Simulation summary

iridium at the Σ13 (510)[001] symmetric tilt boundary of body-centered cubic Mo (substituting for Mo 2.2 Å from the boundary plane, one solute atom per 0.76 nm²) was studied in r2SCAN (remark: this method missed its lab check), where its segregation energy relative to a substitutional site in bulk Mo (negative = favorable segregation) equals -0.67 eV.